DFT results

Within DFT (PBEsol), Mg2ZrSO3 (space group Cm) is found to have an average high-frequency dielectric constant of 4.390 and a polarization-averaged long-wavelength refractive index of 2.095.

Within PET-MAD-S 1.6 (machine-learned potential), LuTaS4 (space group C2/c) (+0.5% uniaxial strain along [001]) is found to have an energy relative to the unstrained structure of 0.216 meV per atom and a uniaxial stress (+ tensile, − compressive) of 0.646 GPa.

Within r2SCAN meta-GGA, GaAg3 (space group Pm-3m) is found to have a ρ of 9.649 g/cm3, a mean nearest-neighbour distance of 2.882 Å, a lattice parameter along the a axis of 4.075 Å and an avg. NN distance at the Ga site (12 neighbors) of 2.882 Å.

Within SevenNet-l3i5 (machine-learned potential), K2N3I (space group P4/mbm) is found to have a lowest zone-center optical phonon frequency (negative if imaginary) of 37.21 cm-1.